- monoclinic In₃GaN₄ (indium gallium nitride) in No. 6, under +3% shear between [001] and [010]: LDA (remark: doubtful: so small a gap may close between the k-points) calculated band gap 0.0 eV
- bixbyite Y₂O₃: LAK calculated band gap 4.8 eV; vs observed: band gap = 5.6 eV (approximate value)